{"compound": "B for Si in plane 5 (site 4, with 4 Si as neighbours) at a contact of amorphous Ti0.50Si0.50 on Si, sample 1", "method": "PET-MAD (a learned potential, unrelaxed)", "segregation energy from the bulk [eV]": -0.0304}
{"compound": "Si-site Al at the junction of amorphous Ni0.50Si0.50 with Si (sample no. 3, layer 1, site no. 4, local environment: 1 Ni, 4 Si)", "method": "PET-MAD (a learned potential, unrelaxed)", "segregation energy from the bulk [eV]": -0.175}
{"compound": "the insertion of GeCl(NH2) into H3C-GeH3", "method": "ωB97M-V (PySCF, def2-TZVPD, basis: jun-cc-pV(T+d)Z)", "insertion barrier [kJ/mol]": 190.84, "reaction energy [kJ/mol]": -52.05}
{"compound": "(11-24) grain boundary in ruthenium with sulfur atoms filling interstices 1 and 2 and replacing the host atom at the crowded site", "method": "PET-MAD (a learned potential)", "segregation energy per defect [eV]": -1.20, "boundary energy [J/m²]": -0.0956, "excess volume [Å]": 1.22}
{"compound": "O2/Re(0001) (strain ε = -4%, θO = 3/4 ML)", "method": "the mean of r2SCAN and BEEF-vdW", "O2 dissociation barrier [eV]": 0.48, "O2 dissociative adsorption energy [eV]": -5.48, "work function before O2 arrives [eV]": 6.63}
{"compound": "Pd diffusion along the Si³⁺-Si³⁺-O path at the Si(001)/SiO2 interface (model B, entry 1, Si-Si bond length 2.26 Å, Si-O-Si bond angle 123°)", "method": "HSE06", "energy change in the hop [eV]": 1.64, "migration barrier [eV]": 1.68}
{"compound": "substitutional B on Ge site 3 of plane 2, with 1 Ge and 3 Si nearest neighbors, in sample 1 of an amorphous Ti0.33(Si,Ge)0.67 contact to Si0.5Ge0.5", "method": "r2SCAN (our DFT code, unrelaxed)", "segregation energy from the bulk [eV]": -0.096, "shift of the electron barrier [eV]": 0.563}
{"compound": "Se substituting for Si in atomic plane 4 of the interface between amorphous Ti0.33(Si,Ge)0.67 and Si0.5Ge0.5 (site 2, coordinated by 3 Ge and 1 Si, sample 4)", "method": "r2SCAN (VASP, relaxed)", "segregation energy from the bulk [eV]": -0.22, "shift of the electron barrier [eV]": -0.419, "volume added by the dopant [Å³]": 7.86}